Simulation summary

PBEsol on r2SCAN geometries gives Ge impurity in Ni3Si (Pm-3m) (chemical-potential range limited by precipitation of the pure elements or by vacancies forming spontaneously, without other compounds as competing phases) (remark: the same calculation in r2SCAN missed its lab check; this route is in doubt) a Ni-rich equilibrium activation enthalpy of diffusion via V_Ni, with its most stable site as the zero of energy of 4.37 eV and an equilibrium E_a for Ni-vacancy-assisted diffusion from the ground-state site, Si-rich of 1.78 eV.
DFT (r2SCAN) predicts that Ga impurity in Ni2Al3 (P-3m1) (chemical-potential range limited by precipitation of the pure elements or by vacancies forming spontaneously, without other compounds as competing phases) (remark: this method missed its lab check; this route is in doubt) has a Ni-rich equilibrium activation enthalpy of diffusion via V_Ni, with its most stable site as the zero of energy of 7.16 eV, an equilibrium E_a for Al-vacancy-assisted diffusion from the ground-state site, Ni-rich of 2.88 eV, an equilibrium E_a for Ni-vacancy-assisted diffusion from the ground-state site, Al-rich of 3.28 eV and an Al-rich equilibrium activation enthalpy of diffusion via V_Al, with its most stable site as the zero of energy of 4.32 eV.